First-principles data

| formula | space group | method | remark | result |
|---|---|---|---|---|
| V4NbB4 | I4/m | DFT-PBEsol | without LO-TO splitting | highest Γ-point phonon frequency 689 cm^-1 |
| HgBiP | R3m | DFT-r2SCAN | doubtful: it relaxed to a cell whose proportions differ from the given one's by over 8% | incompressibility 19 GPa |
| MgRuSi2O6 | C2/m | MACE-MPA-0 (machine-learned potential) | - | enthalpy of formation -2.1 eV atom⁻¹ |
| SrCuAs | P6_3/mmc | DFT-r2SCAN | doubtful: the gap is so narrow that the bands may be crossed or inverted | calculated E_gap 0.1 eV |
| Al2CO | P-4m2 | TASK | - | average electron effective mass 0.30 m_e |
| RuSi | Pnma | DFT-r2SCAN | - | frequency of the lowest Γ-point optical mode (negative values denote imaginary frequencies) 131.8 cm^-1 |
| Rb4OCl2 | I4/mmm | DFT-PBEsol | doubtful | directionally averaged hole effective mass (harmonic mean) 1.083 m_e |
| MnCoNi4 | Pmm2 | optB88-vdW | - | net spin moment 1.2 μB/atom |
| CaRuPtSi2 | I-4m2 | DFT-r2SCAN | - | frequency of the lowest Γ-point optical mode (negative values denote imaginary frequencies) 144.7 cm^-1 |
| NiWF6 | R-3 | r2SCAN+rVV10 | - | enthalpy of formation -2.5 eV atom⁻¹ |
| Ba3Sc4O9 | R-3 | rVV10 | doubtful: it includes the strain energy of another functional's geometry | enthalpy of formation -3.5 eV atom⁻¹ |
| Mg5Y | P2/m | DFT (LDA) | - | calculated E_gap 0.0 eV |